Calculations on an O atom (neighbours Ga at 1.83 Å (which has 4 O), Zn at 1.98 Å (4 O), In at 2.16 Å (5 O), Zn at 2.49 Å (5 O)) in amorphous InGaZnO4 with a low mass density of 5.53 g cm⁻³ (non-defective cell, melt-quench realization 6, spectrum broadened by 1 eV, photon energies calibrated using the experimental ZnO peak) with r2SCAN with half a core hole (remark: not checked against measurements; a learned potential made the glass) yield an O K-edge XAS peak cross-section (1st of 2 peaks) of 1.14 Mb and an O K-edge absorption cross section at the 2nd of 2 peaks of 0.92 Mb.

With r2SCAN on r2SCAN+rVV10 geometries, we obtain for the 2-cation-layer free-standing (001) slab of α-PbO2-structured SnO2 (Pbcn) (indices defined for lattice constants 4.7, 5.7, 5.2 Å, nothing adsorbed) (remark: not checked against measurements; the film left that phase as it relaxed, and what it became depends on the search) a slab energy in excess of the bulk crystal divided by the total area of both surfaces of 1.552 J/m^2, an energy difference ΔE relative to the bulk tetragonal rutile (P42/mnm) phase of 1361.4 meV per cation and an absolute electrostatic potential energy difference between the vacuum regions on either side of the slab of 0.00 eV.

With LAK with a full core hole on r2SCAN geometries, we obtain for an O atom (neighbours Zn at 1.92 Å (which has 4 O), Zn at 1.96 Å (4 O), Zn at 1.96 Å (4 O), Zn at 2.00 Å (4 O)) in amorphous Ga-Zn oxide (Ga:Zn = 1:5) (defect-free, quenched sample 7, 1 eV broadening, energy scale calibrated to ZnO's measured peak) (remark: not checked against measurements; a learned potential made the glass) an O K-edge XAS peak cross-section (1st of 4 peaks) of 0.91 Mb, an O K-edge absorption cross section at the 2nd of 4 peaks of 1.07 Mb, an oxygen K-edge X-ray absorption cross section at peak 3 of 4 of 0.46 Mb and a cross section at the 4th of 4 maxima in the O K-edge XANES of 0.43 Mb.

With DD-RSH-CAM, we obtain for Y on Ba's site in rhombohedral BaTiO3 (R3m) (remark: not converged with the cell's size; this method missed its lab check) a (+/0) level relative to the valence band maximum of 3.89 eV and a donor ionization energy (+/0) of 1.30 eV.

Calculations on randomly distributed Mo_Ti substitutional defects in Si2Ti (Fddd) (c = 2.9/100 per lattice site, or 9% relative to Ti sites only) with LDA on PBEsol geometries yield a density of states at the Fermi level of 0.31 states/(eV atom).

With PBE0-D3(BJ), we obtain for the gas-phase reaction [Ba(OMe)2]2 → 2 Ba(OMe)2 (remark: not checked against measurements) a ΔS of reaction at T = 298 K and p = 1 bar of 184 J/(mol K).

Calculations on Re_4 on single-layer MoSe2 (most stable structure located, not reacted with the substrate) with HSE06+D3(BJ)//r2SCAN+rVV10 (remark: the same calculation in r2SCAN+rVV10 missed its lab check; rests on an intact structure that is metastable against reacting with the surface) yield an energy gain per atom on clustering of isolated adatoms (positive if clustering is favourable) of 2.33 eV, a mean adsorption energy per atom relative to free atoms (positive = exothermic) of 3.57 eV and a splitting energy into 2-atom + 2-atom adsorbed clusters of 3.95 eV.

Calculations on Si2H6 on F-precovered Ir(211) (12.8 F/nm²) (lateral cell area: 1.09 nm²) with optB88-vdW//rev-vdW-DF2 (remark: the same calculation in rev-vdW-DF2 missed its lab check on clean surfaces; the layer rearranges into a higher form than its reference, and a lower one may exist; a pose with a barely broken bond is lower; an adsorbed state may be short-lived; it may split as it lands) yield an adsorption energy (negative values indicate binding) of -1.04 eV.

Calculations on the removal of one surface atom as NH3(g) on β-Si3N4(10-10) (4.5 NH2/nm², 4.5 NH/nm²) after uptake of 1.5 HF/nm² (A = 1.32 nm² per surface cell) with HSE06//r2SCAN+rVV10 (remark: not checked against measurements; an upper bound) yield an E_rem, lowest value among the sites found, any ligands sourced from the surface of 0.26 eV.

With r2SCAN+rVV10, we obtain for one N2 molecule on free-standing graphene with a divacancy (at the transition state for passing through) (remark: bonds of the sheet break open; the gas bonds to the opening on its way, and may stay there; the molecule splits and forms again on the way; the molecule can also react with the sheet) a maximum guest harmonic frequency in the rigid-sheet approximation of 1962 cm^-1, a 2nd highest harmonic vibrational frequency of the guest (sheet fixed) of 390 cm^-1, a fixed-sheet ν̃_harm of the 3rd highest guest mode of 365 cm^-1, a 4th highest harmonic vibrational frequency of the guest with the sheet fixed of 159 cm^-1 and a ν_imag along the path (sheet atoms frozen) of 242 cm^-1.

With LAK on r2SCAN geometries, we obtain for a Ga atom (bonded to 4 O at 1.83 to 1.94 Å) in amorphous Ga-Zn oxide (Ga:Zn = 2:1) (defect-free, quenched sample 3) (remark: such values missed their lab check; a learned potential made the glass) a ⁷¹Ga quadrupolar coupling constant C_Q of 20.9 MHz.

Calculations on an O atom (bonded to 1 In and 3 Zn; 3.86 Å from the defect) at interstitial H (charge -1; as a hydroxyl; nearest metals In at 2.4 Å, In at 2.5 Å, Zn at 2.6 Å, In at 2.7 Å and In at 2.8 Å) in amorphous In-Zn-O with In:Zn = 2:1 with HSE06 on r2SCAN geometries (remark: such values missed their lab check; a learned potential made the glass; it may ionize in a larger cell; metals trap two of the electrons, and in HSE06 such forms are almost never as stable as charge +1; includes a lasting rearrangement of the glass) yield a ¹⁷O QCC (C_Q) of 2.52 MHz.